Relaxed structures from a DFT study of Mo substituting for Ru at the coincidence interface of RuAl(110) with Ta-terminated WC-type TaN(0001)

They can include metastable forms and reference structures, such as a clean host or a free molecule. Learned potentials proposed many of the starting structures, and made any amorphous part.

A periodic cell (Al72MoN60Ru71Ta80), relaxed in r2SCAN with the first 64 atoms held:
284
Lattice="5.9655 8.4365 0 -11.931 8.4365 0 0.6049 -0.4314 24.0188" pbc="T T T"
Ru -0.198 3.877 0.05
Ru 2.674 3.873 0.046
Ru -9.371 7.977 0.029
Ru 2.785 8.096 0.05
Ru 5.657 8.091 0.046
Ru -6.388 12.195 0.029
Ru -3.021 3.96 0.136
Ru -6.536 7.944 0.085
Ru -0.039 8.178 0.136
Ru -3.553 12.163 0.085
Al -7.869 5.762 0.229
Al -4.887 9.981 0.229
Al 1.196 1.733 0.281
Al -4.742 5.963 0.293
Al 4.179 5.951 0.281
Al -1.648 6.105 0.28
Al -1.759 10.181 0.293
Al 1.334 10.323 0.28
Al -1.744 1.773 0.514
Al 1.239 5.992 0.514
Al -7.832 10.123 0.498
Al -4.849 14.341 0.498
N -7.121 5.087 20.329
N -4.138 9.305 20.329
N 0.288 2.91 20.411
N 2.993 4.179 20.408
N -2.124 4.574 20.388
N 0.577 5.854 20.417
N -4.454 6.329 20.361
N -9.497 6.762 20.38
N 3.271 7.128 20.411
N -1.829 7.568 20.38
N -6.803 8.029 20.374
N 5.976 8.397 20.408
N 0.858 8.792 20.388
N -9.223 9.69 20.395
N 3.56 10.072 20.417
N -1.472 10.547 20.361
N -6.514 10.981 20.38
N 1.154 11.786 20.38
N -3.82 12.247 20.374
N -6.24 13.908 20.395
Ta -5.48 4.962 21.841
Ta -7.744 6.663 21.811
Ta -5.074 7.925 21.828
Ta -2.498 9.18 21.841
Ta -4.761 10.881 21.811
Ta -2.091 12.143 21.828
Ta -0.699 1.495 21.908
Ta 2.005 2.802 21.868
Ta -3.192 3.158 21.86
Ta -0.463 4.375 21.855
Ta 2.284 5.713 21.908
Ta -2.798 6.119 21.855
Ta 4.987 7.02 21.868
Ta -0.21 7.376 21.86
Ta -10.173 8.265 21.854
Ta 2.52 8.593 21.855
Ta -7.499 9.578 21.879
Ta 0.185 10.337 21.855
Ta -7.19 12.484 21.854
Ta -4.517 13.796 21.879
Ru -2.602 7.623 24.012
Ru 0.381 11.841 24.012
Al -4.735 3.885 2.291
Ru -6.279 5.931 2.286
Ru -3.236 5.974 2.317
Al -10.788 8.018 2.292
Al -7.805 8.028 2.349
Al -4.78 8.024 2.256
Al -1.727 8.107 2.256
Ru -6.262 10.117 2.337
Ru -3.293 10.151 2.278
Ru -0.254 10.203 2.318
Al -7.772 12.233 2.338
Al -1.794 12.245 2.278
Ru -3.284 14.338 2.332
Ru -0.247 1.744 2.409
Al -1.721 3.863 2.388
Al 1.215 3.882 2.356
Ru -0.284 5.988 2.384
Ru 2.74 5.96 2.41
Al 1.265 8.084 2.388
Al 4.193 8.096 2.354
Ru -9.312 10.165 2.386
Ru 2.696 10.206 2.385
Al -4.831 12.246 2.37
Ru -6.328 14.373 2.389
Ru -3.22 8.055 4.345
Al -7.752 5.93 4.446
Al -4.755 5.95 4.434
Ru -9.321 8.045 4.354
Ru -6.246 8.037 4.409
Ru -0.276 8.072 4.448
Al -4.754 10.146 4.447
Al -1.77 10.18 4.433
Ru -3.27 12.258 4.418
Ru -0.278 12.296 4.431
Al -1.773 1.748 4.513
Al 1.185 1.754 4.539
Ru 2.697 3.842 4.463
Ru -3.269 3.852 4.452
Ru -0.285 3.861 4.473
Al -1.768 5.953 4.502
Al 1.212 5.962 4.513
Al 4.178 5.951 4.541
Ru 2.698 8.078 4.48
Ru 5.67 8.06 4.453
Al -7.754 10.148 4.457
Al 1.203 10.185 4.504
Ru -6.279 12.235 4.456
Al -4.779 14.349 4.465
Al -7.927 8.041 6.28
Al -4.59 8.039 6.374
Al -1.774 8.047 6.545
Al -10.722 8.067 6.547
Al -4.775 12.25 6.503
Al -1.771 12.272 6.531
Ru -0.289 1.747 6.619
Al -4.767 3.835 6.558
Al -1.772 3.845 6.597
Al 1.199 3.858 6.564
Ru -3.27 5.918 6.584
Ru -0.283 5.963 6.625
Ru 2.689 5.973 6.623
Al 1.197 8.073 6.605
Al 4.193 8.072 6.57
Ru -9.216 10.185 6.587
Ru -3.272 10.162 6.555
Ru -0.296 10.162 6.586
Ru 2.701 10.177 6.625
Al -7.735 12.285 6.562
Ru -6.233 14.393 6.583
Ru -3.275 14.362 6.568
Ru -6.26 6.076 6.687
Ru -6.257 9.996 6.701
Mo -6.402 8.043 8.336
Ru -9.04 8.057 8.64
Al -1.847 10.126 8.647
Ru -3.329 12.249 8.637
Ru -6.206 12.278 8.639
Al 1.272 1.761 8.662
Ru -3.278 3.798 8.742
Ru -0.259 3.873 8.729
Ru 2.68 3.919 8.679
Al -7.824 5.792 8.729
Al -4.749 5.83 8.694
Al -1.798 5.916 8.746
Al 4.261 5.984 8.667
Ru -3.331 8.003 8.666
Ru -0.334 8.049 8.744
Ru 2.727 8.093 8.727
Ru 5.718 8.095 8.671
Al 1.186 10.127 8.746
Al -4.713 10.183 8.729
Al -7.801 10.326 8.742
Ru -0.292 12.217 8.678
Al -4.737 14.415 8.686
Al -1.737 1.761 8.762
Al 1.209 6.013 8.765
Al -4.897 8.006 10.488
Al -10.645 8.104 10.516
Al -1.851 12.207 10.534
Al -7.707 12.354 10.543
Al -1.755 3.855 10.749
Al 1.215 8.084 10.74
Al -4.866 3.644 10.788
Al 1.327 4.011 10.781
Al -1.921 7.874 10.78
Al -7.724 8.064 10.819
Al 4.34 8.216 10.767
Al -4.751 12.283 10.755
Ru -0.023 1.849 10.915
Ru -3.538 5.839 10.942
Ru 2.944 6.095 10.922
Ru -0.565 10.05 10.932
Ru -6.367 5.86 10.98
Ru -0.238 5.958 11.045
Ru -3.402 10.066 10.995
Ru -9.137 10.215 11.001
Ru -6.262 10.204 10.979
Ru 2.768 10.158 11.046
Ru -6.143 14.432 10.989
Ru -3.271 14.416 10.985
Ta -5.116 7.896 13.143
Ta -0.806 1.468 13.209
Ta 1.921 2.695 13.216
Ta -3.091 3.268 13.212
Ta -0.414 4.424 13.211
Ta -5.361 4.971 13.219
Ta 2.179 5.686 13.215
Ta -2.683 6.229 13.218
Ta -7.789 6.585 13.196
Ta 4.902 6.909 13.212
Ta -0.107 7.481 13.211
Ta -10.245 8.252 13.151
Ta 2.571 8.641 13.206
Ta -2.376 9.188 13.226
Ta -7.542 9.562 13.195
Ta 0.298 10.445 13.21
Ta -4.809 10.805 13.187
Ta -2.138 12.107 13.159
Ta -7.267 12.473 13.158
Ta -4.56 13.777 13.184
N -6.837 8.014 14.644
N -4.128 9.296 14.649
N -6.552 10.94 14.645
N -3.855 12.231 14.645
N -3.568 15.157 14.643
N 0.259 2.883 14.683
N -4.735 3.391 14.711
N 2.961 4.169 14.656
N -2.07 4.629 14.695
N -7.111 5.077 14.653
N 0.555 5.87 14.686
N -4.418 6.341 14.654
N 3.242 7.101 14.682
N -1.752 7.609 14.714
N 5.945 8.387 14.65
N 0.913 8.848 14.692
N -9.257 9.668 14.653
N 3.538 10.088 14.684
N -1.433 10.556 14.66
N -6.274 13.887 14.652
Ta -0.708 1.501 16.099
Ta 1.978 2.775 16.091
Ta -3.072 3.216 16.103
Ta -0.401 4.461 16.103
Ta -5.444 4.926 16.087
Ta 2.275 5.72 16.101
Ta -2.763 6.183 16.096
Ta -7.838 6.609 16.07
Ta 4.962 6.994 16.089
Ta -0.089 7.435 16.103
Ta -5.145 7.881 16.056
Ta -10.245 8.265 16.065
Ta 2.582 8.68 16.101
Ta -2.462 9.144 16.089
Ta -7.549 9.546 16.075
Ta 0.221 10.401 16.095
Ta -4.855 10.827 16.068
Ta -2.162 12.099 16.059
Ta -7.262 12.484 16.067
Ta -4.566 13.764 16.073
N 0.293 2.91 17.543
N 2.985 4.185 17.535
N -2.085 4.613 17.539
N -7.142 5.061 17.506
N 0.596 5.867 17.544
N -4.458 6.329 17.516
N 3.276 7.129 17.543
N -1.78 7.579 17.533
N -6.839 8.017 17.508
N 5.967 8.404 17.534
N 0.898 8.831 17.539
N -4.16 9.279 17.505
N -9.239 9.676 17.524
N 3.579 10.085 17.544
N -1.475 10.547 17.517
N -6.553 10.957 17.514
N 1.203 11.797 17.532
N -3.857 12.236 17.508
N -6.255 13.895 17.523
N -3.571 15.174 17.513
Ta -7.832 6.616 18.941
Ta -5.145 7.881 18.943
Ta -4.849 10.834 18.941
Ta -2.162 12.099 18.944
Ta -0.702 1.505 18.997
Ta 1.991 2.781 18.977
Ta -3.089 3.194 18.978
Ta -0.406 4.46 18.984
Ta -5.451 4.919 18.954
Ta 2.281 5.724 18.997
Ta -2.78 6.162 18.967
Ta 4.974 7 18.977
Ta -0.106 7.413 18.978
Ta -10.229 8.283 18.965
Ta 2.577 8.678 18.983
Ta -2.469 9.137 18.955
Ta -7.535 9.562 18.97
Ta 0.203 10.38 18.967
Ta -7.246 12.502 18.966
Ta -4.552 13.78 18.969

A slab (Al72MoN60Ru71Ta80), relaxed in r2SCAN with the first 64 atoms held:
284
Lattice="5.9655 8.4365 0 -11.931 8.4365 0 0 0 34.61" pbc="T T F"
N -7.121 5.087 13.635
N -4.138 9.305 13.635
N 0.288 2.91 13.717
N -2.124 4.574 13.695
N 0.577 5.854 13.723
N -4.454 6.329 13.667
N -9.497 6.762 13.686
N 3.271 7.128 13.717
N -1.829 7.568 13.686
N -6.803 8.029 13.68
N 0.858 8.792 13.695
N -9.223 9.69 13.701
N 3.56 10.072 13.723
N -1.472 10.547 13.667
N -6.514 10.981 13.686
N 1.154 11.786 13.686
N -3.82 12.247 13.68
N -8.938 12.615 13.714
N -6.24 13.908 13.701
N -5.955 16.833 13.714
Ta -5.48 4.962 15.148
Ta -7.744 6.663 15.117
Ta -5.074 7.925 15.134
Ta -2.498 9.18 15.148
Ta -4.761 10.881 15.117
Ta -2.091 12.143 15.134
Ta -0.699 1.495 15.214
Ta -3.192 3.158 15.166
Ta -0.463 4.375 15.161
Ta 2.284 5.713 15.214
Ta -2.798 6.119 15.161
Ta -0.21 7.376 15.166
Ta -10.173 8.265 15.16
Ta 2.52 8.593 15.161
Ta -7.499 9.578 15.185
Ta 0.185 10.337 15.161
Ta -9.926 11.238 15.174
Ta -7.19 12.484 15.16
Ta -4.517 13.796 15.185
Ta -6.944 15.456 15.174
Ru -2.602 7.623 17.318
Ru 0.381 11.841 17.318
Ru 0.407 3.446 17.375
Ru -8.766 7.546 17.354
Ru -5.931 7.513 17.41
Ru 3.39 7.664 17.375
Ru -2.948 11.731 17.41
Ru -5.783 11.764 17.354
Ru -8.652 11.877 17.371
Ru -5.669 16.095 17.371
Ru -2.416 3.528 17.461
Ru 0.566 7.746 17.461
Al -7.264 5.331 17.554
Al -4.137 5.532 17.618
Al -1.043 5.674 17.604
Al -4.282 9.549 17.554
Al -10.13 9.738 17.606
Al -1.155 9.75 17.618
Al 1.939 9.892 17.604
Al -7.148 13.956 17.606
Al -1.139 1.342 17.839
Al 1.844 5.56 17.839
Al -7.227 9.692 17.823
Al -4.244 13.91 17.823
Mo -10.915 9.86 4.638
Ta -0.715 1.529 6.538
Ta -3.082 3.211 6.514
Ta -0.402 4.491 6.49
Ta -5.457 4.903 6.496
Ta 2.297 5.745 6.521
Ta -2.77 6.166 6.508
Ta -7.843 6.586 6.503
Ta -0.097 7.422 6.513
Ta -5.159 7.862 6.5
Ta -10.223 8.258 6.53
Ta 2.584 8.699 6.516
Ta -2.476 9.118 6.502
Ta -7.531 9.541 6.479
Ta 0.204 10.381 6.51
Ta -4.867 10.804 6.501
Ta -9.923 11.25 6.54
Ta -2.177 12.07 6.502
Ta -7.253 12.503 6.514
Ta -4.559 13.759 6.505
Ta -6.969 15.428 6.498
N 0.301 2.929 7.979
N -2.083 4.617 7.975
N 0.599 5.884 7.982
N -4.465 6.308 7.968
N 3.284 7.148 7.984
N -1.783 7.571 7.976
N -6.847 8.001 7.964
N 0.898 8.832 7.981
N -4.164 9.263 7.968
N -9.24 9.682 7.972
N 3.54 10.101 8.01
N -1.482 10.525 7.971
N -6.549 10.952 7.97
N 1.198 11.791 7.975
N -3.867 12.216 7.969
N -8.915 12.674 8.012
N -1.18 13.481 7.967
N -6.255 13.902 7.978
N -3.553 15.13 7.997
N -5.959 16.853 7.977
Ta -0.697 1.524 9.404
Ta -3.08 3.212 9.393
Ta -0.392 4.472 9.389
Ta -5.456 4.905 9.373
Ta 2.294 5.747 9.403
Ta -2.775 6.166 9.382
Ta -7.838 6.596 9.376
Ta -0.095 7.428 9.391
Ta -5.156 7.863 9.372
Ta -10.229 8.276 9.394
Ta 2.586 8.693 9.398
Ta -2.474 9.123 9.376
Ta -7.547 9.551 9.377
Ta 0.205 10.384 9.383
Ta -4.858 10.816 9.374
Ta -9.932 11.235 9.401
Ta -2.173 12.078 9.373
Ta -7.245 12.503 9.393
Ta -4.56 13.765 9.385
Ta -6.95 15.453 9.392
N 0.299 2.923 10.844
N -2.085 4.61 10.834
N -7.142 5.054 10.812
N 0.598 5.872 10.843
N -4.462 6.314 10.817
N 3.283 7.141 10.847
N -1.785 7.569 10.826
N -6.844 8.015 10.819
N 0.895 8.828 10.835
N -4.16 9.272 10.813
N -9.231 9.688 10.835
N 3.58 10.091 10.845
N -1.48 10.531 10.819
N -6.551 10.955 10.827
N 1.198 11.789 10.826
N -3.861 12.23 10.82
N -8.941 12.638 10.846
N -6.249 13.907 10.837
N -3.566 15.172 10.829
N -5.96 16.853 10.843
Ta -4.848 10.832 12.25
Ta -0.7 1.511 12.302
Ta -3.09 3.195 12.278
Ta -0.406 4.463 12.284
Ta -5.453 4.913 12.256
Ta 2.282 5.73 12.304
Ta -2.781 6.158 12.267
Ta -7.83 6.614 12.25
Ta -0.107 7.412 12.278
Ta -5.145 7.876 12.25
Ta -10.227 8.287 12.276
Ta 2.577 8.681 12.287
Ta -2.47 9.131 12.257
Ta -7.533 9.563 12.278
Ta 0.201 10.377 12.268
Ta -9.938 11.224 12.285
Ta -2.163 12.094 12.251
Ta -7.244 12.506 12.277
Ta -4.55 13.781 12.281
Ta -6.955 15.442 12.284
Al -4.139 3.451 19.611
Ru -5.681 5.507 19.606
Ru -2.643 5.546 19.638
Al -4.178 7.595 19.602
Al -1.154 7.67 19.612
Ru -2.698 9.724 19.608
Ru 0.341 9.765 19.635
Al -1.192 11.813 19.601
Ru 0.362 1.3 19.727
Al -1.115 3.432 19.715
Al 1.817 3.44 19.676
Ru 3.345 5.518 19.729
Ru 0.318 5.559 19.703
Al -10.143 7.586 19.671
Al -7.211 7.598 19.7
Al 1.869 7.65 19.714
Al 4.8 7.66 19.677
Ru -8.697 9.727 19.715
Ru -5.66 9.684 19.664
Ru 3.301 9.777 19.702
Al -7.159 11.803 19.672
Al -4.23 11.816 19.7
Ru -5.716 13.944 19.716
Ru -2.677 13.903 19.666
Ru -2.671 7.629 21.741
Al -1.181 9.739 21.745
Ru 0.314 11.847 21.742
Al -1.164 1.314 21.811
Ru -2.673 3.422 21.772
Ru 0.328 3.426 21.8
Al -7.134 5.504 21.783
Al -4.175 5.52 21.75
Al -1.181 5.532 21.796
Al 1.819 5.534 21.813
Ru -8.649 7.606 21.791
Ru -5.654 7.614 21.764
Ru 0.312 7.643 21.773
Ru 3.311 7.642 21.798
Al -10.131 9.731 21.85
Al -7.149 9.716 21.794
Al -4.163 9.721 21.779
Al 1.794 9.748 21.799
Ru -8.638 11.838 21.791
Ru -5.667 11.821 21.792
Ru -2.669 11.833 21.764
Al -4.174 13.933 21.79
Ru -5.654 16.055 21.793
Al -7.149 13.948 21.853
Ru 0.308 1.303 23.925
Al -4.174 3.414 23.878
Al -1.178 3.416 23.886
Al 1.812 3.406 23.904
Ru -5.649 5.516 23.917
Ru -2.677 5.52 23.882
Ru 0.321 5.524 23.907
Ru 3.291 5.521 23.934
Al -10.133 7.624 23.9
Al -7.139 7.612 23.891
Al -4.163 7.624 23.874
Al -1.183 7.628 23.869
Al 1.805 7.637 23.887
Al 4.79 7.629 23.904
Ru -8.628 9.728 23.916
Ru -5.657 9.728 23.901
Ru -2.665 9.735 23.882
Ru 0.304 9.737 23.893
Ru 3.295 9.744 23.902
Al -7.151 11.84 23.9
Al -4.163 11.833 23.882
Al -1.17 11.85 23.875
Ru -5.652 13.948 23.921
Ru -2.677 13.945 23.889
Al -1.186 1.302 26.012
Ru -2.67 3.419 25.976
Ru 0.313 3.41 25.991
Al -7.16 5.514 25.987
Al -4.149 5.517 25.99
Al -1.173 5.521 25.984
Al 1.798 5.521 26.034
Ru -8.638 7.615 25.986
Ru -5.655 7.617 26.034
Ru -2.672 7.619 25.971
Ru 0.314 7.634 25.976
Ru 3.296 7.628 25.994
Al -10.124 9.733 26.015
Al -7.157 9.736 26.015
Al -4.148 9.738 25.999
Al -1.194 9.73 26.001
Al 1.818 9.733 26.002
Ru -8.639 11.845 26.002
Ru -5.657 11.836 25.986
Ru -2.668 11.847 25.975
Ru 0.315 11.848 26.029
Al -4.166 13.948 25.998
Al -7.142 13.95 26.037
Ru -5.656 16.063 25.998
Ru 0.309 1.297 28.105
Al -4.092 3.368 28.052
Al -1.179 3.383 28.067
Al 1.787 3.425 28.085
Ru -2.634 5.525 28.063
Ru 0.285 5.522 28.105
Ru 3.292 5.515 28.122
Al -10.13 7.647 28.076
Al 1.79 7.619 28.075
Al 4.796 7.603 28.085
Al -7.213 7.666 28.058
Al -4.109 7.657 28.051
Al -1.164 7.662 28.061
Ru -5.66 9.702 28.09
Ru -2.671 9.734 28.107
Ru 3.309 9.708 28.108
Ru -8.653 9.759 28.114
Ru 0.323 9.766 28.084
Al -7.134 11.849 28.084
Al -4.176 11.808 28.065
Al -1.227 11.81 28.053
Ru -5.629 13.946 28.112
Ru -2.702 13.942 28.07

A slab (Al72MoN60Ru71Ta80), relaxed in r2SCAN with the first 64 atoms held:
284
Lattice="5.9655 8.4365 0 -11.931 8.4365 0 0 0 34.61" pbc="T T F"
N -7.121 5.087 13.635
N -4.138 9.305 13.635
N 0.288 2.91 13.717
N -2.124 4.574 13.695
N 0.577 5.854 13.723
N -4.454 6.329 13.667
N -9.497 6.762 13.686
N 3.271 7.128 13.717
N -1.829 7.568 13.686
N -6.803 8.029 13.68
N 0.858 8.792 13.695
N -9.223 9.69 13.701
N 3.56 10.072 13.723
N -1.472 10.547 13.667
N -6.514 10.981 13.686
N 1.154 11.786 13.686
N -3.82 12.247 13.68
N -8.938 12.615 13.714
N -6.24 13.908 13.701
N -5.955 16.833 13.714
Ta -5.48 4.962 15.148
Ta -7.744 6.663 15.117
Ta -5.074 7.925 15.134
Ta -2.498 9.18 15.148
Ta -4.761 10.881 15.117
Ta -2.091 12.143 15.134
Ta -0.699 1.495 15.214
Ta -3.192 3.158 15.166
Ta -0.463 4.375 15.161
Ta 2.284 5.713 15.214
Ta -2.798 6.119 15.161
Ta -0.21 7.376 15.166
Ta -10.173 8.265 15.16
Ta 2.52 8.593 15.161
Ta -7.499 9.578 15.185
Ta 0.185 10.337 15.161
Ta -9.926 11.238 15.174
Ta -7.19 12.484 15.16
Ta -4.517 13.796 15.185
Ta -6.944 15.456 15.174
Ru -2.602 7.623 17.318
Ru 0.381 11.841 17.318
Ru 0.407 3.446 17.375
Ru -8.766 7.546 17.354
Ru -5.931 7.513 17.41
Ru 3.39 7.664 17.375
Ru -2.948 11.731 17.41
Ru -5.783 11.764 17.354
Ru -8.652 11.877 17.371
Ru -5.669 16.095 17.371
Ru -2.416 3.528 17.461
Ru 0.566 7.746 17.461
Al -7.264 5.331 17.554
Al -4.137 5.532 17.618
Al -1.043 5.674 17.604
Al -4.282 9.549 17.554
Al -10.13 9.738 17.606
Al -1.155 9.75 17.618
Al 1.939 9.892 17.604
Al -7.148 13.956 17.606
Al -1.139 1.342 17.839
Al 1.844 5.56 17.839
Al -7.227 9.692 17.823
Al -4.244 13.91 17.823
Mo 4.307 8.589 4.639
Ta -0.675 1.545 6.542
Ta -3.085 3.226 6.485
Ta -0.386 4.477 6.518
Ta -5.454 4.903 6.502
Ta 2.279 5.722 6.5
Ta -2.78 6.158 6.506
Ta -7.845 6.599 6.503
Ta -0.098 7.433 6.51
Ta -5.161 7.856 6.5
Ta -10.217 8.274 6.486
Ta 2.569 8.697 6.534
Ta -2.48 9.119 6.504
Ta -7.552 9.539 6.508
Ta 0.2 10.383 6.507
Ta -4.862 10.807 6.505
Ta -9.937 11.234 6.519
Ta -2.176 12.077 6.494
Ta -7.244 12.492 6.512
Ta -4.563 13.758 6.509
Ta -6.942 15.426 6.536
N 0.332 2.968 8.013
N -2.084 4.619 7.975
N 0.601 5.881 7.982
N -4.465 6.309 7.971
N 3.287 7.148 7.979
N -1.785 7.57 7.973
N -6.849 8 7.972
N 0.857 8.836 8.004
N -4.166 9.263 7.969
N -9.235 9.684 7.977
N 3.583 10.097 7.977
N -1.484 10.529 7.969
N -6.553 10.949 7.975
N 1.2 11.791 7.968
N -3.864 12.218 7.97
N -8.941 12.632 7.983
N -1.183 13.482 7.965
N -6.239 13.862 8.005
N -3.568 15.17 7.97
N -5.959 16.849 7.978
Ta -0.687 1.529 9.405
Ta -3.075 3.208 9.383
Ta -0.391 4.479 9.399
Ta -5.456 4.906 9.374
Ta 2.296 5.747 9.395
Ta -2.776 6.166 9.382
Ta -7.841 6.599 9.374
Ta -0.097 7.429 9.391
Ta -5.157 7.862 9.373
Ta -10.233 8.281 9.384
Ta 2.585 8.693 9.4
Ta -2.476 9.124 9.375
Ta -7.544 9.549 9.384
Ta 0.204 10.386 9.383
Ta -4.857 10.815 9.376
Ta -9.931 11.233 9.399
Ta -2.174 12.081 9.371
Ta -7.247 12.496 9.392
Ta -4.558 13.766 9.386
Ta -6.95 15.443 9.401
N 0.301 2.924 10.848
N -2.088 4.609 10.834
N -7.142 5.055 10.811
N 0.601 5.874 10.843
N -4.462 6.313 10.818
N -9.533 6.74 10.827
N 3.282 7.14 10.845
N -1.785 7.569 10.826
N -6.844 8.013 10.82
N 0.894 8.828 10.836
N -4.16 9.272 10.813
N -9.232 9.686 10.837
N 3.582 10.092 10.841
N -1.48 10.532 10.818
N -6.55 10.955 10.828
N 1.2 11.788 10.825
N -3.86 12.231 10.82
N -8.943 12.637 10.845
N -6.247 13.903 10.839
N -5.959 16.853 10.842
Ta -7.831 6.614 12.25
Ta -0.7 1.511 12.302
Ta -3.09 3.195 12.276
Ta -0.406 4.463 12.286
Ta -5.453 4.913 12.256
Ta 2.282 5.729 12.302
Ta -2.782 6.158 12.267
Ta -0.107 7.413 12.278
Ta -5.146 7.876 12.251
Ta -10.227 8.287 12.275
Ta 2.577 8.681 12.285
Ta -2.47 9.131 12.257
Ta -7.533 9.563 12.28
Ta 0.201 10.377 12.268
Ta -4.848 10.832 12.25
Ta -9.937 11.224 12.286
Ta -2.162 12.095 12.251
Ta -7.244 12.505 12.278
Ta -4.55 13.781 12.281
Ta -6.955 15.442 12.285
Al -4.139 3.453 19.611
Ru -5.681 5.508 19.606
Ru -2.643 5.548 19.638
Al -4.178 7.597 19.602
Al -1.154 7.671 19.612
Ru -2.698 9.726 19.608
Ru 0.341 9.767 19.635
Al -1.192 11.815 19.601
Ru 0.362 1.302 19.727
Al -1.114 3.434 19.715
Al 1.817 3.442 19.677
Ru 3.345 5.52 19.729
Ru 0.318 5.561 19.703
Al -10.142 7.588 19.671
Al -7.211 7.6 19.7
Al 1.869 7.652 19.714
Al 4.8 7.662 19.677
Ru -8.697 9.729 19.715
Ru -5.66 9.686 19.664
Ru 3.301 9.779 19.702
Al -7.159 11.805 19.671
Al -4.23 11.818 19.7
Ru -5.716 13.946 19.716
Ru -2.677 13.905 19.666
Ru -2.671 7.633 21.741
Al -1.18 9.743 21.745
Ru 0.314 11.851 21.742
Al -1.164 1.318 21.811
Ru -2.673 3.426 21.772
Ru 0.328 3.429 21.8
Al -7.134 5.507 21.783
Al -4.175 5.524 21.75
Al -1.181 5.535 21.796
Al 1.819 5.538 21.813
Ru -8.649 7.61 21.791
Ru -5.654 7.617 21.764
Ru 0.312 7.647 21.773
Ru 3.312 7.646 21.798
Al -10.131 9.735 21.85
Al -7.149 9.72 21.794
Al -4.163 9.725 21.779
Al 1.795 9.752 21.798
Ru -8.638 11.842 21.791
Ru -5.667 11.825 21.792
Ru -2.669 11.836 21.764
Al -4.174 13.937 21.79
Ru -5.654 16.058 21.793
Al -7.149 13.951 21.853
Ru 0.308 1.308 23.925
Al -4.174 3.418 23.878
Al -1.178 3.421 23.886
Al 1.812 3.411 23.904
Ru -5.649 5.521 23.917
Ru -2.677 5.524 23.882
Ru 0.32 5.529 23.907
Ru 3.291 5.526 23.934
Al -10.133 7.629 23.9
Al -7.139 7.616 23.891
Al -4.163 7.628 23.874
Al -1.183 7.633 23.869
Al 1.805 7.642 23.887
Al 4.79 7.634 23.904
Ru -8.628 9.733 23.916
Ru -5.657 9.733 23.901
Ru -2.665 9.739 23.882
Ru 0.304 9.742 23.893
Ru 3.295 9.749 23.902
Al -7.151 11.845 23.9
Al -4.163 11.838 23.882
Al -1.17 11.854 23.875
Ru -2.677 13.949 23.889
Ru -5.652 13.953 23.922
Al -1.186 1.307 26.012
Ru -2.67 3.425 25.976
Ru 0.313 3.416 25.991
Al -7.16 5.52 25.987
Al -4.149 5.523 25.989
Al -1.174 5.527 25.985
Al 1.798 5.526 26.034
Ru -8.638 7.621 25.986
Ru -5.655 7.622 26.034
Ru -2.672 7.625 25.97
Ru 0.314 7.64 25.976
Ru 3.296 7.634 25.994
Al -10.123 9.739 26.015
Al -7.157 9.742 26.015
Al -4.148 9.743 25.999
Al -1.194 9.736 26.001
Al 1.818 9.739 26.002
Ru -5.657 11.842 25.986
Ru -8.638 11.851 26.001
Ru -2.668 11.852 25.974
Ru 0.315 11.854 26.029
Al -7.141 13.956 26.037
Al -4.166 13.954 25.999
Ru -5.656 16.069 25.998
Ru 0.309 1.303 28.104
Al -4.093 3.373 28.052
Al -1.179 3.39 28.067
Al 1.787 3.432 28.085
Ru -2.635 5.53 28.063
Ru 0.286 5.528 28.105
Ru 3.292 5.521 28.122
Al 1.791 7.625 28.075
Al 4.796 7.609 28.085
Al -10.129 7.653 28.076
Al -7.213 7.672 28.058
Al -4.109 7.663 28.051
Al -1.164 7.668 28.061
Ru -5.66 9.709 28.089
Ru -2.671 9.74 28.107
Ru 3.309 9.714 28.108
Ru -8.653 9.766 28.114
Ru 0.323 9.771 28.084
Al -4.175 11.814 28.065
Al -1.227 11.815 28.052
Al -7.134 11.855 28.084
Ru -2.701 13.948 28.07
Ru -5.629 13.952 28.112
